Simulation summary

Task: estimate the r2SCAN on r2SCAN+rVV10 geometries result for a C atom (in C5H2F6O2; bonded to 3 F and C; one of 2 alike) of reacted hexafluoroacetylacetone (enol) (inserted into a surface Si-Si bond) on Si(100)-(2×1), with one OH and one H on each dimer, and every OH on the same side of the row (coverage 0.85 per nm²) (remark: other products may be lower; less sure, as electrons probably drifted into a level that the hole pulls down).
Answer: Bader atomic charge q(C) in the core-hole final state, hole charge counted 0.89 e and screening electrons gained by the adsorbate with the core hole (Bader count, which overstates charge transfer) 0.22

Q: What does r2SCAN on r2SCAN+rVV10 geometries give for a C atom (bonded to 2 H, N and C; C-N 1.41 Å, C-C 1.52 Å) of intact adsorbed trimethyl(pyrrolidino)silane on (0001) face of ruthenium with 25% of its hcp hollows filled by oxygen in a 2×2 superstructure (coverage 0.99 per nm²)?
A: The C Bader charge (ground state) is 0.42 e, the Bader atomic charge q(C) in the core-hole final state, hole charge counted is -0.68 e and the screening electrons gained by the adsorbate with the core hole (Bader count, which overstates charge transfer) is 0.51.

Q: What does r2SCAN on r2SCAN+rVV10 geometries give for a C atom (in C11H13Hf; bonded to 3 H and Hf, and to Mo of the surface) of reacted HfCp2Me2 (split into C11H13Hf (on Mo) and CH3 (on Mo)) on bare Mo(110) (coverage 0.89 per nm²) (remark: other products may be lower)?
A: The C Bader charge (ground state) is -0.60 e, the Bader atomic charge q(C) in the core-hole final state, hole charge counted is -1.26 e and the screening electrons gained by the adsorbate with the core hole (Bader count, which overstates charge transfer) is 0.66.

Task: estimate the r2SCAN on r2SCAN+rVV10 geometries result for a C atom (in C5HF6O2; bonded to O and 2 C; one of 2 alike) of reacted hexafluoroacetylacetone (enol) (split into C5HF6O2 (on Hf) and H (on O)) on bare (-111) surface of monoclinic HfO2 (coverage 0.76 per nm²) (remark: other products may be lower).
Answer: C Bader charge (ground state) 0.89 e